First-principles data

Within r2SCAN ΔSCF on r2SCAN+rVV10 geometries, a surface Mo atom (bonded to 10 Mo, and to 2 O of the adsorbate; 0.2 Å above the adsorbate-free surface's top heavy atom) beside intact adsorbed 2,2,6,6-tetramethyl-3,5-heptanedione (enol) on pristine molybdenum (110) substrate (coverage 0.65 per nm²) (remark: its lab check passed, but had no case like this) is found to have a Mo 3d5/2 core-level binding energy relative to E_F (calibrated against one experimental peak) of 228.07 eV, a Mo 3d5/2 relative binding energy (substrate line set to zero) of 0.17 eV, an initial-state contribution to the Mo 3d5/2 core-level shift relative to the substrate peak of 0.34 eV and a final-state relaxation term in BE(Mo 3d5/2) − BE(substrate Mo 3d5/2) of -0.17 eV.